DFT-PBE predicts that Sn₇C (space group P-43m) (-4.5% equibiaxial strain in (001), other strain components zero) (remark: without LO-TO splitting) has a maximum zone-center phonon frequency (no LO-TO splitting) of 474 1/cm.
PET-OMat-S (machine-learned potential) predicts that Ca₂Ti₂MnO₈ (space group C2/m) (+1% (001) biaxial strain) (remark: without LO-TO splitting) has a maximum zone-center phonon frequency (no LO-TO splitting) of 649 1/cm.
SCAN predicts that Cs5SrCaP3 (space group I-4m2) has an electron effective mass m* of 0.44 mₑ.
DFT (LDA) predicts that Cd₈S₇Se (space group P3m1) has a volume of 24.1 Å³/atom.